Computed values

Within HSE06 on r2SCAN geometries, an O atom (bonded to 2 In, 1 Ga and 1 Zn; 3.16 Å from the defect) at an O vacancy holding one H (charge -1; as H on metal; the missing O was bonded to 2 In and 1 Zn; nearest metals Zn at 1.8 Å, In at 2.3 Å, In at 2.3 Å, Ga at 3.2 Å and Ga at 3.7 Å) in low-density a-InGaZnO4 (ρ = 4.75 g/cm³) (remark: such values missed their lab check; a learned potential made the glass; metals trap two of the electrons, and in HSE06 such forms are almost never as stable as charge +1) is found to have a quadrupole coupling C_Q of ¹⁷O of -2.07 MHz. The aluminum–vacancy complex (Al_Si–V_O) in alpha-quartz silicon(IV) oxide (charge 0, spin 1/2, about C1 symmetry, nucleus: Al with 3 O at 1.67 to 1.69 Å, part of the defect, 3.09 Å from the atom with the most spin) was studied in PBEsol on HSE06 geometries (remark: this charge is never the stable one; the isotropic part lacks core polarization), where its isotropic ²⁷Al hyperfine coupling a equals 74.0 MHz and its axial ²⁷Al hyperfine coupling b (A∥ = a + 2b) equals 7.63 MHz.